First-principles data

| formula | system | method | remark | I_IR per cell (E ⊥ surface) [km/mol] |
|---|---|---|---|---|
| low-cristobalite SiO2(101) (single-silanol coverage: 4.9 nm⁻²) | band of the antisymmetric Si-C stretch of CH3 bonded to Si (mixed with the rock of CH3 bonded to Si; 2 modes per cell) at the reacting site before the step O-SiMe3* + AlCl3 → O-AlCl2* + SiMe3Cl (earlier: SiMe3(NMe2) binds at O-H and loses NMe2 as HNMe2), computational cell 1.6 nm² in area | r²SCAN+rVV10 | not checked against measurements; less sure, as it couples to atoms that were held | 0.5 |